GGA-PBEsol gives BaIrRhB2 (space group F222) (remark: doubtful: it relaxed to a cell whose proportions differ from the given one's by over 8%) a density of states within about 0.4 eV of the Fermi level of 0.269 states/eV per atom.

rVV10 gives Hf<sub>2</sub>Te<sub>2</sub>Se<sub>5</sub>S<sub>3</sub> (space group P1) a bulk modulus of 34 GPa.